According to HSE06, Y2PtCuAl4 (Amm2) (remark: doubtful: it includes the strain energy of another functional's geometry) has a formation energy of -0.84 eV atom⁻¹.

According to HSEsol+SOC, Ta2NiAl3 (P63/mmc) has a computed energy band gap of 0.00 eV.

At the r²SCAN+D3(BJ) level, monoclinic ZnWO4 (uniaxial strain ∥ [001]: -2.4%) shows an orientationally averaged electronic relative permittivity ε_r,∞ of 4.861 and a directionally averaged long-wavelength refractive index of 2.205. Experimentally, unstrained ZnWO4 (P2/c) has a refractive index of 2.2.

According to PBEsol, PbV2O6 (P-31m) has a V/N of 12.5 Å3/atom.

According to vdW-DF-cx, Sc2Sn (P63/mmc) has a density of states within about 0.2 eV of the Fermi energy of 1.506 states/eV per atom.

At the PET-MAD-S 1.6 (machine-learned potential) level, ordered MgS0.5Se0.25Te0.25 (R3m) shows a formation energy of -1.43 eV atom⁻¹.

According to AM05, Cu4TiS4 (I-42m) has a computed energy band gap of 1.47 eV.

According to PBEsol, ordered Na1.5Li0.5Se (P-4m2) (remark: doubtful) has a hole eff. mass (directional harmonic avg.) of 0.719 m0.

According to SevenNet-0 (machine-learned potential), Rb3KBr4F4 (Amm2) has a formation energy of -1.87 eV atom⁻¹.

At the r²SCAN level, Ta3In (P4/mmm) shows a V/N of 18.7 Å3/atom.

According to r²SCAN, Cs3At2IBr3Cl3 (Cm) (fixed Fr3At2IBr3Cl3 cell) has a lowest zone-center optical phonon frequency (negative if imaginary) of 26.89 cm⁻¹, an orientationally averaged electronic relative permittivity ε_r,∞ of 3.287 and a directionally averaged long-wavelength refractive index of 1.813.

At the PET-OMat-S (machine-learned potential) level, Ba2SnTe3 (P-3m1) shows a V/N of 40.7 Å3/atom.

According to PET-MAD-S 1.6 (machine-learned potential), ordered ZnS0.5Te0.5 (R3m) (remark: without LO-TO splitting) has a highest phonon wavenumber at q = 0 (without LO–TO splitting) of 324 cm⁻¹.

At the MACE-MPA-0 (machine-learned potential) level, SnGe7Si4 (P1) (ε_biax = +1.6% in the (001) plane) shows a lowest zone-center optical phonon frequency (negative if imaginary) of 71.82 cm⁻¹.

At the r²SCAN+rVV10 level, ordered Sn0.25Ge0.75Se0.75Te0.25 (Pm) (ε_biax = -0.8% in the (001) plane) shows a strain energy E_s of 0.869 meV atom⁻¹ and an average of the two in-plane principal stresses (tension taken as positive) of -0.681 GPa.

At the PBEsol level, MgCN2 (R-3m) (uniaxial strain ∥ [0001]: +1%) (remark: doubtful: two programs disagree under PBEsol) shows a 300 K lattice thermal conductivity (LTC) transverse to the c axis of 22.13 W/m-K and an average lattice thermal conductivity of the isotopically pure crystal at room temperature of 24.86 W/m-K.

At the MACE-MPA-0+D3(BJ) (machine-learned potential) level, AgHg2InSeS3 (Cm) shows a polycrystalline transverse sound velocity of 1.296 km s⁻¹ and an elastic-constant Debye temperature T_D of 147.2 K.

According to LDA, Sc6Pd3LiAg2 (Immm) has a density of states within about 0.4 eV of the Fermi energy of 0.872 states/eV per atom.

At the MACE-MPA-0 (machine-learned potential) level, TaMnIrAl (F-43m) (-0.75% uniaxial strain along [111]) shows a strain energy E_s of 0.815 meV atom⁻¹ and a stress along the uniaxial loading direction (positive for tension) of -2.473 GPa.

At the rVV10 level, CaAgSeBr (R-3m) shows a bulk modulus B of 31 GPa.

At the PBEsol level, BaMgBO3F (P-6) shows a V/N of 13.3 Å3/atom.

At the LDA level, 3R-NbS2 shows a density of states within about 0.4 eV of the Fermi energy of 0.728 states/eV per atom.

According to PBEsol, YAsO2F2 (P-4m2) has a hole eff. mass (directional harmonic avg.) of 1.135 m0 and an optical transition energy (median) of 6.162 eV.

At the r²SCAN level, Ag2TlPBr6 (R-3) shows a hole eff. mass (directional harmonic avg.) of 0.512 m0.